Computed values

N migration by the interstitial mechanism in TaC [Fm-3m] (at the highest saddle for diffusion in three dimensions, N next to 4 C and 4 Ta) was studied in r²SCAN, where its shortest N-C distance equals 1.83 Å, its shortest N-Ta distance equals 1.99 Å, its distance of N from the nearest ideal C site equals 1.63 Å and its length of N's hop equals 0.92 Å.